Simulation summary

praseodymium gallium telluride PrGaTe₂ (Cmcm) by r2SCAN+rVV10 -> G 24 GPa, Young's modulus E 63 GPa
Sr₃Ge₂B₆O₁₆ (P1̄) by r²SCAN -> G 51 GPa, Young's modulus E 129 GPa
silver indium telluride AgIn₅Te₈ (P4̄2m) by r2SCAN+rVV10 -> G 14 GPa, Young's modulus E 37 GPa
Y6MgRh2 (Immm) by r²SCAN -> G 26 GPa, Young's modulus E 67 GPa
Cd3BeTe4 (P-43m) by r²SCAN -> G 18 GPa, Young's modulus E 48 GPa
MnFe₂Ga₃ intermetallic (P4/mmm) by r²SCAN -> G 67 GPa, Young's modulus E 170 GPa
HfZrPt₆ intermetallic (P6₃/mmc) by r²SCAN -> G 111 GPa, Young's modulus E 290 GPa
lutetium zirconium germanide LuZrGe₄ (Amm2) by r²SCAN -> G 69 GPa, Young's modulus E 167 GPa
G-phase Ni₁₆Mg₆Ge₇ by r²SCAN -> G 66 GPa, Young's modulus E 172 GPa
Li2HfO3 (Cmmm) by r²SCAN -> G 48 GPa, Young's modulus E 128 GPa
scandium zirconium antimonide ScZr₂Sb (Cmcm) by r²SCAN -> G 42 GPa, Young's modulus E 109 GPa
hexagonal PdTe by r²SCAN -> G 20 GPa, Young's modulus E 56 GPa
Na2U2O7 (C2/m) by r²SCAN -> G 39 GPa, Young's modulus E 98 GPa
SrCd₂In intermetallic (Amm2) by r²SCAN -> G 24 GPa, Young's modulus E 61 GPa
Nb4N5 (I4/m) by r²SCAN -> G 172 GPa, Young's modulus E 431 GPa
beta-V₂Cu₂O₇ (C2/c) by r2SCAN+U -> G 30 GPa, Young's modulus E 81 GPa
magnesium titanium oxide MgTi₂O₄ (Cmcm) by r2SCAN+rVV10 -> G 104 GPa, Young's modulus E 267 GPa
PdAu7 (Fm-3m) by r²SCAN -> G 25 GPa, Young's modulus E 72 GPa
lanthanum iridium germanide LaIrGe₃ (I4mm) by r²SCAN -> G 55 GPa, Young's modulus E 142 GPa
barium copper telluride BaCu₂Te₂ (Pnma) by r2SCAN+rVV10 -> G 25 GPa, Young's modulus E 66 GPa
Ba₃GeO₅ (I4/mcm) by r²SCAN -> G 39 GPa, Young's modulus E 101 GPa
silver cadmium gallium telluride AgCdGaTe₃ (C222₁) by r2SCAN+rVV10 -> G 16 GPa, Young's modulus E 43 GPa
Hf2ZrC2 (R-3m) by r²SCAN -> G 70 GPa, Young's modulus E 185 GPa
Ca4As2S (I-42d) by r2SCAN+rVV10 -> G 31 GPa, Young's modulus E 78 GPa